Calculated properties

tetragonal Sr₂BeSi₂O₇ in P4̄2₁m by DD-r2SCANH with spin-orbit coupling -> calculated band gap 8.8 eV
monoclinic Hf₃CuGa₃ in C2/m by r2SCAN -> surface energy of the lowest termination of the easiest face 1.66 J/m²
cubic Co₂RuSn (100) surface in Fm3̄m by r2SCAN -> surface energy 1.4 J/m²
cubic ordered Hg₀.₂₅Cd₀.₇₅S in P4̄3m, Sb_S by r2SCAN+rVV10, against HSE06's band edges -> defect's acceptor level, above the valence-band top 1.07 eV, peak of the defect's emission 0.25 eV, defect's classical barrier to capture 0.05 eV
triclinic BiFe₇(PO₄)₈ (100) surface in P1 by r2SCAN+U -> surface energy 0.6 J/m²
orthorhombic Sc₃Zr₂In₃ in Immm by r2SCAN -> bulk modulus 79 GPa
tetragonal copper niobium selenide in I4̄2m by r2SCAN -> bulk modulus 71 GPa
tetragonal Nb₂₁S₈ (100) surface in I4/m by r2SCAN+rVV10 -> surface energy 2.1 J/m²
orthorhombic ScPtGe in Pnma by r2SCAN -> formation energy -1.2 eV per atom
trigonal Bi₃InSi₆O₁₈ in P3 by r2SCANh -> formation energy -2.5 eV per atom
orthorhombic YScAl (021) surface in Cmcm by r2SCAN+rVV10 -> surface energy 1.5 J/m²
rhombohedral BiAsSe₃ (0001) surface in R3m by r2SCAN+D4 -> surface energy 0.1 J/m²
Al4SnBi2Te in I-42m by HSE06 -> calculated least direct gap 1.07 eV, calculated band gap with spin-orbit coupling 0.63 eV
rhombohedral ordered Hg₀.₅Cd₀.₅Te in R3m, Hᵢ by r2SCAN+rVV10 -> binding energy of one added H atom -1.60 eV, volume that one added H atom takes up 9.9 Å³, change of the cell's net moment with one H atom added 0.00 μB
Zn3BeS4 in I-42m by r2SCAN -> calculated band gap 3.4 eV
cubic MoSI in F4̄3m by r2SCAN -> shear modulus 34 GPa, Young's modulus 83 GPa